DFT results

Compound  Case  Method  Remark  Result
F-terminated amorphous SiO2 (4.1 F nm⁻²)  reaction F* + MoOCl4 → Cl* + MoOFCl3, lateral cell area 1.45 nm², under 10 Pa of gas  transition-state theory on optB88-vdW//r²SCAN+rVV10  r2SCAN+rVV10 missed its lab check on sticking probabilities; a higher saddle may lie on the way; one patch of a glass that a learned potential made; the slab has a lower form  log10 of the net rate per site in s⁻¹, ignoring competing reactions (150 °C) -7.7; log10 of the net rate per site in s⁻¹, ignoring competing reactions (250 °C) -6.5; log10 of the net rate per site in s⁻¹, ignoring competing reactions (350 °C) -5.6; log10 of the net rate per site in s⁻¹, ignoring competing reactions (450 °C) -4.9
bare Cu(111)  reaction Ir(MeCp)(chd) → C12H14Ir* + H* (by C-H scission; Ir(MeCp)(chd) = (1,3-cyclohexadiene)(methylcyclopentadienyl)iridium) at a full inhibitor layer of aniline (bound by aniline → C6H6N* + ½ H2; 5.4 per nm²), 1.48 nm² cell, gas at 10 Pa  transition-state theory on r²SCAN+rVV10  not checked against measurements; a surface atom is drawn up, over an unknown barrier; from a constrained structure, not a true saddle; the final products' energy is unknown; with estimated vibrations  log10 of the net rate per site in s⁻¹, ignoring competing reactions (150 °C) -29.7; log10 of the net rate per site in s⁻¹, ignoring competing reactions (250 °C) -24.3; log10 of the net rate per site in s⁻¹, ignoring competing reactions (350 °C) -20.5
disordered RuO2 layer on Ru(0001), with 3.8 OH per nm² (a model of ruthenium's native oxide)  reaction C5H7O2* + H* → Hacac at a full inhibitor layer of acetylacetone (enol) (bound by Hacac + OH* → C5H7O2* + H2O; 2.5 per nm²), 1.57 nm² of surface per supercell  transition-state theory on r²SCAN+rVV10  this method missed its lab check on layers' densities and losses; a higher saddle may lie on the way; a structure isn't fully relaxed; its electronic state is in doubt; one patch of a glass that a learned potential made; other bonds change too; the loss may only thin the layer  log10 of the net rate per site in s⁻¹, ignoring competing reactions (150 °C) -13.2; log10 of the net rate per site in s⁻¹, ignoring competing reactions (250 °C) -7.1; log10 of the net rate per site in s⁻¹, ignoring competing reactions (350 °C) -3.4; log10 of the net rate per site in s⁻¹, ignoring competing reactions (450 °C) -0.9
clean Mo(110) surface  reaction MoF6 → MoF5* + F* at a full inhibitor layer of butylphosphonic acid (bound by BuPO3H2 → PC4H10O3* + ½ H2; 5.9 per nm²), lateral cell area 1.54 nm², under 10 Pa of gas  transition-state theory on rev-vdW-DF2//r²SCAN+rVV10  not checked against measurements; a structure isn't fully relaxed; each molecule is taken to wait as the bound ion; from a constrained structure, not a true saddle; its electronic state is in doubt; the adsorbed precursor is ionized, so this holds only at about one per cell; the final products' energy is unknown; the inhibitors move aside, over an unknown barrier; with estimated vibrations  log10 of the net rate per site in s⁻¹, ignoring competing reactions (250 °C) -50.3; log10 of the net rate per site in s⁻¹, ignoring competing reactions (400 °C) -38.7; log10 of the net rate per site in s⁻¹, ignoring competing reactions (550 °C) -31.4
hydroxylated rutile-type SnO2(110) with 4.7 μ1-OH and 4.7 μ2-OH per nm²  reaction O-H* + Hf(NMe2)4 → O-Hf(NMe2)3* + HNMe2 (Hf(NMe2)4 = tetrakis(dimethylamido)hafnium), lateral cell area 1.29 nm², under 10 Pa of gas  transition-state theory on rev-vdW-DF2//r²SCAN+rVV10  this method missed its lab check on sticking probabilities; a lower, reacted state exists; an electron probably moves on adsorption; an upper limit; includes a surface proton's move; no saddle was found; sensitive to the slab's thickness  log10 of the net rate per site in s⁻¹, ignoring competing reactions (150 °C) 4.1; log10 of the net rate per site in s⁻¹, ignoring competing reactions (250 °C) 4.1; log10 of the net rate per site in s⁻¹, ignoring competing reactions (350 °C) 4.0; log10 of the net rate per site in s⁻¹, ignoring competing reactions (450 °C) 4.0
H/Si0.5Ge0.5(100)-(2×1) (two H per dimer, one on each atom)  reaction PH2(tBu) → PH(tBu)* + H* (PH2(tBu) = (tert-butyl)phosphine), lateral cell area 1.22 nm², under 10 Pa of gas  transition-state theory on r²SCAN+rVV10  this method missed its lab check on sticking probabilities; one random arrangement of the alloy; the product can fall back, so it assumes a further step that takes 1 s  log10 of the net rate per site in s⁻¹, ignoring competing reactions (150 °C) -8.7; log10 of the net rate per site in s⁻¹, ignoring competing reactions (250 °C) -9.6; log10 of the net rate per site in s⁻¹, ignoring competing reactions (350 °C) -10.2; log10 of the net rate per site in s⁻¹, ignoring competing reactions (450 °C) -10.6
clean W(110) surface  reaction Ru(tmm)(CO)3 → C7H5O3Ru* + H* (by C-H scission; Ru(tmm)(CO)3 = tricarbonyl(trimethylenemethane)ruthenium) at a full inhibitor layer of butanethiol (bound by BuSH → C4H9S* + ½ H2; 6.1 per nm²), lateral cell area 1.48 nm², under 10 Pa of gas  transition-state theory on r²SCAN+rVV10  not checked against measurements; a structure isn't fully relaxed; from a constrained structure, not a true saddle; the final products' energy is unknown; with estimated vibrations  log10 of the net rate per site in s⁻¹, ignoring competing reactions (150 °C) -50.4; log10 of the net rate per site in s⁻¹, ignoring competing reactions (250 °C) -41.4; log10 of the net rate per site in s⁻¹, ignoring competing reactions (350 °C) -35.3
clean Ru(0001) surface  reaction CoCp2 → C10H9Co* + H* (by C-H scission; CoCp2 = bis(cyclopentadienyl)cobalt) at a full inhibitor layer of acetic acid (bound by AcOH → C2H3O2* + ½ H2; 7.6 per nm²), less one molecule per cell,, lateral cell area 1.57 nm², under 10 Pa of gas  transition-state theory on r²SCAN+rVV10  not checked against measurements; assumes that the H is carried off; with estimated vibrations  log10 of the net rate per site in s⁻¹, ignoring competing reactions (150 °C) -18.1; log10 of the net rate per site in s⁻¹, ignoring competing reactions (250 °C) -14.9; log10 of the net rate per site in s⁻¹, ignoring competing reactions (350 °C) -12.7